DFT results

[DFT (PBEsol)] monoclinic Ba4SbBr5 (C2/m, No. 12): lowest zone-centre optic mode frequency (negative when imaginary) = 19.20 cm^-1, direction-averaged optical dielectric constant = 4.443, n_avg (long-wavelength limit, mean over directions) = 2.108